With r2SCAN+rVV10, we obtain for a shorted capacitor of polar (Pca21) Hf0.5Zr0.5O2 (001) between W(110) electrodes (8 cation planes thick, ordered alloy, bcc W strained to fit the film, abrupt single-domain model, polarization counted from cubic fluorite, with Ti in place of the metal of the electrode's first plane at its top interface, polarized away from the top interface, planes counted from the interface that the polarization points away from) (remark: not checked against measurements) a polar cation–anion offset (out of plane, cation plane no. 2) of 0.31 angstrom, a polar cation–anion offset (out of plane, cation plane no. 3) of 0.32 angstrom, a polar cation–anion offset (out of plane, cation plane no. 4) of 0.33 angstrom, a polar cation–anion offset (out of plane, cation plane no. 5) of 0.33 angstrom, a polar cation–anion offset (out of plane, cation plane no. 6) of 0.33 angstrom and a polar cation–anion offset (out of plane, cation plane no. 7) of 0.33 angstrom.